- VPd2Au6 (space group C2/m): r2SCAN ⟨q_Bader⟩(V) 1.31 e, ⟨q_Bader⟩(Pd) -0.08 e, ⟨q_Bader⟩(Au) -0.19 e
- Am1 O4 Sb1 (space group P21/c, monoclinic): r2SCAN ⟨q_Bader⟩(Am) 2.16 e, ⟨q_Bader⟩(Sb) 3.08 e, ⟨q_Bader⟩(O) -1.31 e
- Mn1 S4 Ta1 (space group C2/m, monoclinic): r2SCAN+rVV10 ⟨q_Bader⟩(Mn) 1.33 e, ⟨q_Bader⟩(Ta) 2.16 e, ⟨q_Bader⟩(S) -0.87 e
- Mg4 Rh3 Zn1 (space group I4/mmm, tetragonal): r2SCAN ⟨q_Bader⟩(Mg) 1.58 e, ⟨q_Bader⟩(Rh) -1.83 e, ⟨q_Bader⟩(Zn) -0.81 e
- Cu1 Ge4 O12 Tb2 (space group P-1, triclinic): r2SCAN+U ⟨q_Bader⟩(Tb) 2.27 e, ⟨q_Bader⟩(Cu) 1.29 e, ⟨q_Bader⟩(Ge) 2.49 e, ⟨q_Bader⟩(O) -1.32 e
- C4 Co1 K1 O4 (space group C2/c, monoclinic): r2SCAN ⟨q_Bader⟩(K) 0.91 e, ⟨q_Bader⟩(Co) 0.58 e, ⟨q_Bader⟩(C) 0.88 e, ⟨q_Bader⟩(O) -1.25 e
- Ag1 Fe1 Pd2 (space group R3m, rhombohedral): r2SCAN ⟨q_Bader⟩(Fe) 0.57 e, ⟨q_Bader⟩(Pd) -0.32 e, ⟨q_Bader⟩(Ag) 0.06 e
- C10H8Cl2CuN2 (space group C2/c, monoclinic): r2SCAN+rVV10 ⟨q_Bader⟩(N) -1.30 e, ⟨q_Bader⟩(H) 0.10 e, ⟨q_Bader⟩(Cu) 1.06 e, ⟨q_Bader⟩(C) 0.20 e, ⟨q_Bader⟩(Cl) -0.65 e
- B2 Mg1 Mn1 O5 (space group P-1, triclinic): r2SCAN+U ⟨q_Bader⟩(Mg) 1.77 e, ⟨q_Bader⟩(Mn) 1.57 e, ⟨q_Bader⟩(B) 2.42 e, ⟨q_Bader⟩(O) -1.64 e
- K1 Mo3 Se3 (space group P63/m, hexagonal): r2SCAN ⟨q_Bader⟩(K) 0.84 e, ⟨q_Bader⟩(Mo) 0.65 e, ⟨q_Bader⟩(Se) -0.92 e
- TiMnIr2 (space group P4/mmm): r2SCAN ⟨q_Bader⟩(Ti) 1.59 e, ⟨q_Bader⟩(Mn) 0.84 e, ⟨q_Bader⟩(Ir) -1.22 e
- Cu1 Pt1 Ta2 (space group Pmm2, orthorhombic): r2SCAN ⟨q_Bader⟩(Ta) 0.80 e, ⟨q_Bader⟩(Pt) -1.26 e, ⟨q_Bader⟩(Cu) -0.34 e
- Li2 Sb1 Sc1 Se4 (space group P2/m, monoclinic): r2SCAN ⟨q_Bader⟩(Li) 0.91 e, ⟨q_Bader⟩(Sc) 1.81 e, ⟨q_Bader⟩(Sb) 1.11 e, ⟨q_Bader⟩(Se) -1.18 e
- Cl6 Cr1 Li1 Sn1 (space group P-31c, trigonal): r2SCAN+U ⟨q_Bader⟩(Li) 0.91 e, ⟨q_Bader⟩(Cr) 1.67 e, ⟨q_Bader⟩(Sn) 1.41 e, ⟨q_Bader⟩(Cl) -0.67 e
- Ba(OH)2·H2O (space group Pmc21, orthorhombic): r2SCAN+rVV10 ⟨q_Bader⟩(Ba) 1.62 e, ⟨q_Bader⟩(O) -1.32 e, ⟨q_Bader⟩(H) 0.59 e
- Cl8 Cu1 Li2 Pu1 (space group P-1, triclinic): r2SCAN+U+rVV10 ⟨q_Bader⟩(Li) 0.92 e, ⟨q_Bader⟩(Cu) 1.03 e, ⟨q_Bader⟩(Pu) 2.26 e, ⟨q_Bader⟩(Cl) -0.64 e
- Sc5Ga4 (space group C2/m): r2SCAN ⟨q_Bader⟩(Sc) 1.42 e, ⟨q_Bader⟩(Ga) -1.77 e
- B2 F10 H1 Pr1 (space group P21/m, monoclinic): r2SCAN ⟨q_Bader⟩(Pr) 2.52 e, ⟨q_Bader⟩(B) 2.53 e, ⟨q_Bader⟩(H) 0.77 e, ⟨q_Bader⟩(F) -0.83 e
- Mo2 O8 Pa1 Sr1 (space group I-4, tetragonal): r2SCAN+U ⟨q_Bader⟩(Sr) 1.64 e, ⟨q_Bader⟩(Pa) 3.01 e, ⟨q_Bader⟩(Mo) 2.45 e, ⟨q_Bader⟩(O) -1.19 e
- Cu1 Ir3 Y2 (space group R-3m, rhombohedral): r2SCAN ⟨q_Bader⟩(Y) 1.68 e, ⟨q_Bader⟩(Ir) -1.10 e, ⟨q_Bader⟩(Cu) -0.06 e
- K2 O7 P2 Pb1 (space group P-1, triclinic): r2SCAN ⟨q_Bader⟩(K) 0.88 e, ⟨q_Bader⟩(Pb) 1.51 e, ⟨q_Bader⟩(P) 3.84 e, ⟨q_Bader⟩(O) -1.56 e
- Ga2 La6 Pt1 (space group P-62m, hexagonal): r2SCAN ⟨q_Bader⟩(La) 0.98 e, ⟨q_Bader⟩(Pt) -2.31 e, ⟨q_Bader⟩(Ga) -1.79 e
- La8 P1 S3 Se4 (space group R-3m, rhombohedral): r2SCAN+rVV10 ⟨q_Bader⟩(La) 1.57 e, ⟨q_Bader⟩(P) -1.94 e, ⟨q_Bader⟩(Se) -1.46 e, ⟨q_Bader⟩(S) -1.60 e
- In1 Na4 O8 Rh3 (space group R-3m, rhombohedral): r2SCAN ⟨q_Bader⟩(Na) 0.87 e, ⟨q_Bader⟩(In) 1.87 e, ⟨q_Bader⟩(Rh) 1.28 e, ⟨q_Bader⟩(O) -1.15 e